Compound  Space group  System  Theory  Remark  Result  experimental value
ZrSe₂S  P2₁/m, No. 11  -  r2SCAN+rVV10  -  V/N 22.8 Å³ per atom  -
Ac₂NI₃  Pbcn, No. 60  -  vdW-DF-cx  -  calculated band gap Eg 2.54 eV  -
P2O5  Pmn21  -  r2SCAN+rVV10  -  shear modulus μ 34 GPa; modulus of elasticity 82 GPa  P2O5 (amorphous): shear modulus = 12.1 GPa, Young's modulus = 31.1 GPa
CaZn₃Fe₈O₁₆  C2, No. 5  (100) surface  r2SCAN+U  may be polar  E_surf 1.19 J/m^2  -
SrMg₅Ge₃  Pnma, No. 62  -  DFT (r2SCAN)  -  calculated band gap Eg 0.00 eV  -
AlSi  Pmma  -  DFT (r2SCAN)  -  theoretical density 2.52 g/cc; energy relative to competing phases 48 meV/atom; cohesive energy of the solid 4.08 eV per atom; electronic density of states at the Fermi level N(EF) 0.20 per eV per atom  -
Tl₅Gd₃O₁₂  P-3m1, No. 164  -  hybrid DFT (HSE06)  -  calculated band gap Eg 0.00 eV  -
Sc₃Nb₂Ge₃  P6₃/mcm, No. 193  -  the RPA on formation and cohesion (on r2SCAN's orbitals)  -  random-phase-approximation (RPA) formation energy -0.77 eV per atom; cohesive energy in the random-phase approximation 5.44 eV per atom  -